- m-hafnia, complex of nitrogen substituting for oxygen and scandium substituting for hafnium, charge +1, spin 1/2, on the O site with 3 Hf at a mean 2.08 Å, about C1 symmetry, nucleus: Sc with 6 O at 2.05 to 2.26 Å and 1 N at 2.13 Å, part of the defect, 2.13 Å from the atom with the most spin: r2SCAN on HSE06 geometries (remark: transition-metal guests' couplings missed their lab check) a_iso(⁴⁵Sc) -7.93 MHz, ⁴⁵Sc dipolar hyperfine coupling constant T (A_∥ = a_iso + 2T) 1.51 MHz